[HSE] Mg2Cd3S5 (space group R3m): computed E_g = 2.70 eV
[GGA-PBEsol] TiGeSi (space group Fdd2, no. 43): electron-phonon mass enhancement parameter λ = 0.281, electronic mean free path ℓ at room temperature = 11.57 nm
[HSE] Hg4BeSe5 (space group I-4, no. 82): atomic volume = 26.3 Å³ per atom
[HISS] InBAl2Sb4 (space group I-4, no. 82) (remark: doubtful): m_e* = 0.20 m0
[DFT-LDA] ScGaO3 (space group R32): ΔH_f = -3.01 eV per atom
[HSE] Ga2YLaSi2 (space group P-3m1, no. 164) (remark: doubtful: it includes the strain energy of another functional's geometry): ΔH_f = -0.75 eV per atom
[HSE06+D3(BJ)] Lu5N4 (space group R-3m, no. 166): computed E_g = 0.00 eV
[HSEsol] YTeBr (space group P4/nmm, no. 129): computed minimum direct band gap = 1.323 eV
[r²SCAN] Zn3Sr2BaO6 (space group C2, no. 5), external pressure of 6 GPa: softest optical mode frequency at q = 0 (negative if unstable) = 64.37 cm⁻¹, mean electronic dielectric constant ε_∞ = 3.749, long-wavelength index of refraction (isotropic average) = 1.936
[GGA-PBEsol] Hf2MoIn (space group P4/mmm): N(E) within ~0.2 eV of E_F = 0.566 states/eV per atom, avg. Fermi velocity v_F = 4.271 10⁵ m/s, polycrystalline shear modulus in the Voigt-Reuss-Hill approximation = 59.17 GPa, Young's modulus (Voigt–Reuss–Hill average) = 154.7 GPa, stiffness matrix element C11 = 222.6 GPa, stiffness matrix element C12 = 101.7 GPa
[r²SCAN] MnLiSb (space group P4/nmm, no. 129) (remark: not the ground state; doubtful): softest optical mode frequency at q = 0 (negative if unstable) = 71.36 cm⁻¹
[PET-MAD-S 1.6 (machine-learned potential)] Fr2AsOCl4F (space group I4mm, no. 107), -1.6% axial strain in the [001] direction (remark: without LO-TO splitting): highest optical phonon frequency at Γ = 825 cm⁻¹